Computed values

formula & space group & functional & remark & highest Γ-point phonon frequency [cm-1] \\
\hline
La₄SbAs₂Te & P2/m & HSE06 & without LO-TO splitting & 166 \\
C₄H₁₂Br₄FeN & F4̄3m & rVV10 & without LO-TO splitting & 3077 \\
Ga₂AgLiSe₄ & I4̄ & PBEsol & without LO-TO splitting & 338 \\
SnAlCuSc & Pmmm & SevenNet-l3i5 (machine-learned potential) & without LO-TO splitting & 253 \\